Ir2PtNiAl4 (space group Pm); PBEsol; density: 11.40 g/cc; average nearest-neighbor distance ⟨dNN⟩: 2.504 Å; unit-cell edge length a: 5.209 Å; unit-cell parameter b: 3.981 Å; c-axis lattice parameter: 5.558 Å; conventional-cell β: 109.4 °
NbReS4 (space group P-6m2); rev-vdW-DF2; density: 6.155 g/cc; average nearest-neighbor distance ⟨dNN⟩: 2.436 Å; unit-cell edge length a: 3.280 Å; c-axis lattice parameter: 11.80 Å; average of the 6 shortest interatomic distances from the Nb site: 2.467 Å
rutile WO2 (space group P42/mnm); PBEsol; density: 10.92 g/cc; average nearest-neighbor distance ⟨dNN⟩: 1.964 Å; unit-cell edge length a: 4.956 Å; c-axis lattice parameter: 2.673 Å; average of the 6 shortest interatomic distances from the W site: 2.014 Å; vs measured: WO2 (P21/c): density = 11.05 g/cm³
AsGa2In2Sb3 (space group Pm); r2SCAN; density: 5.532 g/cc; average nearest-neighbor distance ⟨dNN⟩: 2.611 Å; unit-cell edge length a: 7.641 Å; unit-cell parameter b: 4.409 Å; c-axis lattice parameter: 7.647 Å; conventional-cell β: 109.4 °
O3SrZr (space group Amm2); LDA; density: 5.449 g/cc; average nearest-neighbor distance ⟨dNN⟩: 2.127 Å; unit-cell edge length a: 4.086 Å; unit-cell parameter b: 5.778 Å; c-axis lattice parameter: 5.856 Å; mean distance between the Sr site and its first-shell neighbors: 2.550 Å; vs measured: O3SrZr (Pnma): density = 5.48 g/cm³
Hf (space group Im-3m); PBE; density: 13.36 g/cc; average nearest-neighbor distance ⟨dNN⟩: 3.066 Å; unit-cell edge length a: 3.540 Å; shortest Hf nearest-neighbor distance: 3.066 Å; vs measured: density = 12.61 g/cm³ (bcc, 2273 K), a = 3.61 Å (β, bcc, above 1995 C)
NbW3S8 (space group Imm2); PBE+D3(BJ); density: 7.071 g/cc; average nearest-neighbor distance ⟨dNN⟩: 2.413 Å; unit-cell edge length a: 3.191 Å; unit-cell parameter b: 23.97 Å; c-axis lattice parameter: 5.533 Å; average of the 6 shortest interatomic distances from the Nb site: 2.441 Å
GeSc2SeTe3 (space group Imm2); PBEsol; density: 5.578 g/cc; average nearest-neighbor distance ⟨dNN⟩: 2.759 Å; unit-cell edge length a: 5.708 Å; unit-cell parameter b: 5.796 Å; c-axis lattice parameter: 11.23 Å; average of the 6 shortest interatomic distances from the Sc site: 2.858 Å
CoPtRuSi6 (space group Imm2); PBE; density: 6.572 g/cc; average nearest-neighbor distance ⟨dNN⟩: 2.360 Å; unit-cell edge length a: 3.877 Å; unit-cell parameter b: 5.926 Å; c-axis lattice parameter: 11.52 Å; average of the 8 shortest interatomic distances from the Pt site: 2.527 Å
Al3N2P (space group Imm2); PBE; density: 2.905 g/cc; average nearest-neighbor distance ⟨dNN⟩: 1.985 Å; unit-cell edge length a: 3.344 Å; unit-cell parameter b: 10.14 Å; c-axis lattice parameter: 4.716 Å; mean distance between the Al site and its first-shell neighbors: 1.948 Å
Al3GaO6 (space group R3); PBE; density: 4.513 g/cc; average nearest-neighbor distance ⟨dNN⟩: 1.887 Å; unit-cell edge length a: 4.872 Å; c-axis lattice parameter: 13.24 Å; average of the 6 shortest interatomic distances from the Al site: 1.936 Å
GaN4ScY2 (space group Cm), under 7.5 GPa pressure; PBEsol; density: 5.194 g/cc; average nearest-neighbor distance ⟨dNN⟩: 2.036 Å; average of the 4 shortest interatomic distances from the Y site: 2.228 Å
Hf2WC3 (space group I4/mmm); r2SCAN; density: 13.71 g/cc; average nearest-neighbor distance ⟨dNN⟩: 2.220 Å; unit-cell edge length a: 3.212 Å; c-axis lattice parameter: 13.55 Å; average of the 6 shortest interatomic distances from the W site: 2.247 Å
Ca2FeTaO6 (space group P4/mmm); PBE; density: 5.575 g/cc; average nearest-neighbor distance ⟨dNN⟩: 2.083 Å; unit-cell edge length a: 3.917 Å; c-axis lattice parameter: 8.017 Å; average of the 12 shortest interatomic distances from the Ca site: 2.807 Å
PdRuSi (space group Amm2); PBEsol; density: 9.541 g/cc; average nearest-neighbor distance ⟨dNN⟩: 2.367 Å; unit-cell edge length a: 3.769 Å; unit-cell parameter b: 11.09 Å; c-axis lattice parameter: 5.884 Å; mean distance between the Ru site and its first-shell neighbors: 2.680 Å
ReS2Te2W (space group P-6m2); PBE+D3(BJ); density: 9.163 g/cc; average nearest-neighbor distance ⟨dNN⟩: 2.558 Å; unit-cell edge length a: 3.379 Å; c-axis lattice parameter: 12.64 Å; average of the 6 shortest interatomic distances from the Re site: 2.409 Å
spinel In2O4Zn (space group Fd-3m), uniaxial [110] strain of -2%; PBEsol; density: 6.739 g/cc; average nearest-neighbor distance ⟨dNN⟩: 2.060 Å; d_min(O–first shell): 2.010 Å; longest O–neighbour distance in the first coordination sphere: 2.190 Å; strain averaged over the two transverse directions: 0.638 %
Rb4GeS4 (space group P-43m), -3% biaxial strain in the (001) plane; PBEsol; density: 3.331 g/cc; average nearest-neighbor distance ⟨dNN⟩: 2.679 Å; d_min(Ge–first shell): 2.238 Å; longest Ge–neighbour distance in the first coordination sphere: 2.238 Å; lattice strain perpendicular to the (001) planes: 1.753 %
GaLiMg6O8 (space group P4/mmm); PBEsol; density: 3.930 g/cc; average nearest-neighbor distance ⟨dNN⟩: 2.024 Å; unit-cell edge length a: 4.193 Å; c-axis lattice parameter: 8.421 Å; average of the 6 shortest interatomic distances from the Ga site: 2.033 Å
rutile CrO2 (space group P42/mnm); PBEsol (remark: not the ground state); density: 5.005 g/cc; average nearest-neighbor distance ⟨dNN⟩: 1.880 Å; unit-cell edge length a: 4.416 Å; c-axis lattice parameter: 2.858 Å; average of the 6 shortest interatomic distances from the Cr site: 1.887 Å; vs measured: density = 4.89 g/cm³ (tetragonal, 298 K), a = 4.41, c = 2.91 Å (tetragonal)
B2CaO6Sn (space group R-3); PBE; density: 4.019 g/cc; average nearest-neighbor distance ⟨dNN⟩: 1.559 Å; unit-cell edge length a: 4.919 Å; c-axis lattice parameter: 16.35 Å; average of the 6 shortest interatomic distances from the Ca site: 2.400 Å; vs measured: density = 4.2 g/cm³ (nordenskiöldine), a = 4.85 Å (nordenskioldine)
AuInS2 (space group P3m1); PBEsol; density: 6.433 g/cc; average nearest-neighbor distance ⟨dNN⟩: 2.455 Å; unit-cell edge length a: 4.105 Å; c-axis lattice parameter: 6.650 Å; average of the 4 shortest interatomic distances from the S site: 2.530 Å
CdIn4O8Zn (space group F-43m), (110)-plane biaxial strain: -1%; PBEsol; density: 6.921 g/cc; average nearest-neighbor distance ⟨dNN⟩: 2.112 Å; d_min(Zn–first shell): 2.040 Å; longest Zn–neighbour distance in the first coordination sphere: 2.059 Å; lattice strain perpendicular to the (110) planes: 1.023 %
ZrPt2CoSi4 (space group Pm); PBE; density: 8.988 g/cc; average nearest-neighbor distance ⟨dNN⟩: 2.402 Å; unit-cell edge length a: 6.075 Å; unit-cell parameter b: 3.203 Å; c-axis lattice parameter: 6.358 Å; conventional-cell β: 102.9 °
S4TiV (space group P-3m1); PBE+D3(BJ); density: 3.709 g/cc; average nearest-neighbor distance ⟨dNN⟩: 2.373 Å; unit-cell edge length a: 3.260 Å; c-axis lattice parameter: 22.09 Å; average of the 6 shortest interatomic distances from the Ti site: 2.388 Å
Pb2LaTaO6 (space group P4/mmm); r2SCAN; density: 8.509 g/cc; average nearest-neighbor distance ⟨dNN⟩: 2.246 Å; unit-cell edge length a: 4.332 Å; c-axis lattice parameter: 8.632 Å; average of the 6 shortest interatomic distances from the La site: 2.249 Å
GeHfO8Si2 (space group Cm); PBE; density: 5.647 g/cc; average nearest-neighbor distance ⟨dNN⟩: 1.819 Å; unit-cell edge length a: 10.07 Å; unit-cell parameter b: 3.697 Å; c-axis lattice parameter: 7.380 Å; conventional-cell β: 111.2 °
AgCu2Sn (space group P3m1); PBEsol; density: 8.999 g/cc; average nearest-neighbor distance ⟨dNN⟩: 2.589 Å; unit-cell edge length a: 2.985 Å; c-axis lattice parameter: 8.455 Å; average of the 12 shortest interatomic distances from the Sn site: 2.945 Å
Ga2NP (space group P3m1); PBE; density: 4.758 g/cc; average nearest-neighbor distance ⟨dNN⟩: 2.105 Å; unit-cell edge length a: 3.561 Å; c-axis lattice parameter: 23.44 Å; average of the 4 shortest interatomic distances from the P site: 2.298 Å
Al8Mn4Zr (space group I4/mmm); PBE; density: 4.723 g/cc; average nearest-neighbor distance ⟨dNN⟩: 2.559 Å; unit-cell edge length a: 8.694 Å; c-axis lattice parameter: 4.901 Å; average of the 20 shortest interatomic distances from the Zr site: 3.145 Å
AlCu (space group Imma); PBE; density: 5.463 g/cc; average nearest-neighbor distance ⟨dNN⟩: 2.588 Å; unit-cell edge length a: 5.526 Å; unit-cell parameter b: 7.696 Å; c-axis lattice parameter: 5.177 Å; vs measured: AlCu (body-centered orthorhombic): density = 5.13 g/cm³
NbP2Ta (space group P-6m2); PBE; density: 8.609 g/cc; average nearest-neighbor distance ⟨dNN⟩: 2.542 Å; unit-cell edge length a: 3.398 Å; c-axis lattice parameter: 6.479 Å; average of the 6 shortest interatomic distances from the P site: 2.544 Å